Formula; Space group; Case; Functional; Remark; Result
ZrB; Cmcm; -; r2SCAN+SOC; -; density of states within about 0.4 eV of the Fermi energy 0.617 states/eV per atom
ErAuCu4; F-43m, No. 216; biaxially strained by +1.2% in the (001) plane; CHGNet 0.3.0 (machine-learned potential); -; "strain energy per atom 1.353 meV/atom; average in-plane stress (σ_xx + σ_yy)/2 (tensile > 0) 1.210 GPa"
Hf2MnRh; P4/mmm, No. 123; -; rSCAN; -; density of states within about 0.2 eV of the Fermi energy 0.227 states/eV per atom
Sr2YAgSe4; P2/m, No. 10; at 2 GPa; GGA-PBEsol; without LO-TO splitting; highest optical phonon frequency at Γ 202 1/cm
Rb2AuCuS2; C2/m, No. 12; -; r²SCAN; -; lowest zone-center optical phonon frequency (negative if imaginary) 39.27 1/cm
WPtCu; P4/nmm, No. 129; (110) plane strained biaxially by +2%, remaining dimensions unchanged; r²SCAN; without LO-TO splitting; highest optical phonon frequency at Γ 206 1/cm
BaSrOsH6; F-43m, No. 216; -; LDA; -; "orientationally averaged electronic relative permittivity ε_r,∞ 4.677; n_∞ (orientational average) 2.163; double refraction (n_e − n_o) 0.000"
BaAg2GaSn; Imm2, No. 44; -; r²SCAN; -; "density of states within about 0.2 eV of the Fermi energy 0.398 states/eV per atom; directionally averaged bare plasma frequency 4.174 eV; mean ρ_0 × λ over crystal directions 23.24 10⁻¹⁶ Ω m²"
CaCoCu2; R3m, No. 160; -; HISS; -; cell volume per atom 19.6 Å^3/atom
CuC2N3; Cmcm; -; optB88-vdW; -; computed E_gap 2.04 eV
hexagonal close-packed Ni; -; [1-100]–[11-20] shear strain: +4.5%; CHGNet 0.3.0 (machine-learned potential); without LO-TO splitting; highest optical phonon frequency at Γ 276 1/cm
CaCdCu4O6; Pmm2, No. 25; -; HISS; -; computed E_gap 0.00 eV